Simulation summary

formula & space group & system & theory & formation energy [eV per atom] \\
\hline
thenardite-type cadmium orthosilicate & - & - & r²SCAN & -2.07 \\
tetragonal YCaSbTe & P4/mmm, no. 123 & - & r2SCAN+rVV10 & -1.61 \\
tetragonal Ga2RhNiTh & P4/nmm, no. 129 & - & r²SCAN & -0.77 \\
triclinic Zn10LiCs8AsS16 & P1, no. 1 & - & r²SCAN & -1.13 \\
trigonal Hg8Zr8Hf8C12O & P3m1, no. 156 & NSP calculation & r²SCAN & -0.87 \\
orthorhombic Sn2RaO5 & Cmce, no. 64 & - & HSE06 & -1.90 \\
triclinic Ca3Ge2SiB6O18 & P-1, no. 2 & - & r²SCAN & -2.70 \\
tetragonal ordered CdTe0.75S0.25 & I-42m, no. 121 & - & r²SCAN & -0.61 \\